Computed values

Sc3Te2Se2 (C2/m, monoclinic), (110) facet, 3.7 Å film
functional: r²SCAN
electronic DOS in a window of about ±0.2 eV centered on the Fermi energy: 0.811 states/eV per atom

BaPt4B4 (I4/m, tetragonal), C(B) defect, 1 in 12
functional: r2SCAN+SOC
remark: doubtful: it includes the strain energy of another functional's geometry
ΔE_sub: 2.5 eV

SrCa2Te3 (Immm, orthorhombic), (010) facet, 6.4 Å film
functional: HSE03
calculated bandgap energy: 2.7 eV

Hf3CuZn8 (Cm, monoclinic), neutral V(Zn) defect (site 1 of 4), 36-atom cell
functional: r2SCAN+D3(BJ)-ATM
electronic DOS in a window of about ±0.4 eV centered on the Fermi energy: 0.559 states/eV per atom

RbK5P2 (P3m1, trigonal), (11-20) facet, 8.5 Å film
functional: PET-OMAD-S (machine-learned potential)
surface energy γ: 0.2 J/m2

CsCuCdSe2 (C2/m), neutral Cd vacancy, 30-atom cell, from the pure elements
functional: optPBE-vdW
remark: doubtful: it includes the strain energy of another functional's geometry
E_form: 1.8 eV

MgPt3O8 (R-3m, rhombohedral), neutral Pt(Mg) defect, 48-atom cell, from the pure elements
functional: optPBE-vdW
remark: doubtful: it includes the strain energy of another functional's geometry
E_form: 3.9 eV

Ba2GaSnAs (P21/m), (010) surface, 6.9 Å film
functional: WC
remark: doubtful: the gap is so narrow that the bands may be crossed or inverted
calculated bandgap energy: 0.0 eV

Hg2ZnS3 (Cmc21, orthorhombic), (010) facet, 7.0 Å film
functional: rMS-RPBEl
remark: doubtful: it includes the strain energy of another functional's geometry
surface energy γ: 0.1 J/m2

Pt2Cu, (0001) slab, about 13 Å thick, with Ni for the outermost Pt
functional: PBEsol
remark: doubtful
electronic DOS in a window of about ±0.2 eV centered on the Fermi energy: 1.554 states/eV per atom

MgScAlO4 (Imma, orthorhombic), neutral F(i) defect, 28-atom cell, from the pure elements
functional: MS2
remark: doubtful: it includes the strain energy of another functional's geometry
E_form: 1.0 eV

rock-salt GaN (Fm-3m), Ir substituting for Ga, 1 in 27
functional: HSE06
a-axis length: 4.214 angstrom
average bond length at the dopant site (6 nearest neighbors): 2.124 angstrom
change in average atomic volume: 0.365 %

In4P2AsSb (Cm, monoclinic), Se(As) defect (site 2 of 2), 1 in 6
functional: PET-OMAD-S (machine-learned potential)
ΔE_sub: -0.4 eV

Ba5Al6 (P-6m2), K substituting for Ba (5-fold site), 1 in 15
functional: BEEF-vdW
electronic DOS in a window of about ±0.4 eV centered on the Fermi energy: 0.661 states/eV per atom

Zr7Te (Fm-3m, cubic), neutral H(i) defect, 32-atom cell, Zr-rich
functional: PET-OMat-S (machine-learned potential)
E_form: -0.5 eV

CrCoNi2 (P4/mmm)
functional: PET-OMat-S (machine-learned potential)
bulk modulus: 193 GPa